When CoLa<sub>2</sub>O<sub>8</sub>Ru (space group P-1) is calculated with HSE06, the theoretical band gap is 1.15 eV.

When Fe2GeO4 (space group I41/a) is calculated with HSE06, the theoretical band gap is 2.14 eV. When Fe2GeO4 (spinel, Fd-3m) is measured, the optical gap is 2.3 eV (single crystal, approximate, optical absorption edge).

When Br<sub>8</sub>Co<sub>3</sub>Tl<sub>2</sub> (space group C2/m) is calculated with HSE06, the theoretical band gap is 3.08 eV.

We ran HSE06 on Ba<sub>3</sub>Ge<sub>2</sub>Te<sub>6</sub> (space group I4/mmm) and found that its theoretical band gap is 0.00 eV.

When LiCeSnCl6 (space group P-31c) is calculated with HSE06, the theoretical band gap is 4.21 eV.

When RbAmS2 (space group P63/mmc) is calculated with HSE06, the theoretical band gap is 1.44 eV.

We ran HSE06 on TiP2S6 (space group Fdd2) and found that its theoretical band gap is 2.33 eV.

We ran HSE06 on Ba<sub>3</sub>O<sub>5</sub>V (space group I4/mcm) and found that its theoretical band gap is 2.54 eV.

When CuGa<sub>2</sub>SrZn (space group I-4m2) is calculated with r2SCAN, the theoretical band gap is 0.00 eV.

When Co<sub>2</sub>O<sub>7</sub>Ta<sub>2</sub> (space group C2/m) is calculated with HSE06, the theoretical band gap is 4.26 eV.

When CaPt<sub>2</sub>Si<sub>2</sub> (space group I4/mmm) is calculated with r2SCAN, the theoretical band gap is 0.00 eV.

When AgAsNb<sub>4</sub>O<sub>13</sub> (space group Cmcm) is calculated with HSE06, the theoretical band gap is 3.89 eV.

When Pt3In (space group I4/mmm) is calculated with r2SCAN, the theoretical band gap is 0.00 eV. Measurements on Pt3In (Cu3Au type, Pm-3m) find a band gap of 0 eV (a metal, no gap).

When CoCsF<sub>6</sub>Rh (space group Imma) is calculated with HSE06, the theoretical band gap is 2.63 eV.

When zinc-blende CdS (space group F-43m) is calculated with HSE06, the theoretical band gap is 2.11 eV. In experiments on CdS (F-43m), the band gap is 2.5 eV (cubic, direct).

When CuNi<sub>14</sub>Zn (space group Amm2) is calculated with r2SCAN, the theoretical band gap is 0.00 eV.

When Br<sub>5</sub>Rb<sub>4</sub>Tl (space group I4/m) is calculated with HSE06, the theoretical band gap is 4.64 eV.

When Tl2Pb3HfSe6 (space group C2/m) is calculated with r²SCAN+rVV10, the theoretical band gap is 0.78 eV.

We ran HSE06 on NaHgAlCl6 (space group C2) and found that its theoretical band gap is 4.85 eV.

We ran HSE06 on Cs<sub>2</sub>H<sub>6</sub>O<sub>6</sub>Si (space group R-3) and found that its theoretical band gap is 6.07 eV.

When AgCl<sub>5</sub>Rb<sub>6</sub> (space group C2/m) is calculated with HSE06, the theoretical band gap is 3.32 eV.

When La<sub>2</sub>O<sub>5</sub>Pt<sub>2</sub> (space group P4<sub>2</sub>/m) is calculated with GW (G0W0 from r²SCAN), the theoretical band gap is 3.26 eV.

When Mg2Rh3Sn2 (space group R-3m) is calculated with r2SCAN, the theoretical band gap is 0.00 eV.

When PbCrO4 (space group Pnma) is calculated with HSE06, the theoretical band gap is 2.93 eV. Experiment gives PbCrO4 (P21/c) a band gap of 2.3 eV.

We ran r²SCAN+rVV10 on Cl<sub>4</sub>HIn (space group C2/c) and found that its theoretical band gap is 4.31 eV.

When Y4GeS3 (space group I4/mmm) is calculated with HSE06, the theoretical band gap is 0.00 eV.

We ran r²SCAN+rVV10 on ordered Rb<sub>0.5</sub>K<sub>0.5</sub>NpCl<sub>4</sub> (space group P-1) and found that its theoretical band gap is 1.87 eV.

We ran HSE06 on CrN<sub>4</sub>NdY (space group P2<sub>1</sub>/m) (remark: 4f levels left out) and found that its theoretical band gap is 2.29 eV.

We ran r²SCAN+rVV10 on HfK<sub>2</sub>Np<sub>2</sub>Se<sub>6</sub> (space group C2/m) and found that its theoretical band gap is 0.51 eV.

We ran HSE06 on K<sub>2</sub>Se<sub>6</sub>SnU<sub>2</sub> (space group C2/m) and found that its theoretical band gap is 1.84 eV.

We ran HSE06 on C34H26F2N10O4Pd (space group P-1) and found that its theoretical band gap is 2.12 eV.

We ran HSE06 on SbP2O6F2 (space group P-3) and found that its theoretical band gap is 1.37 eV.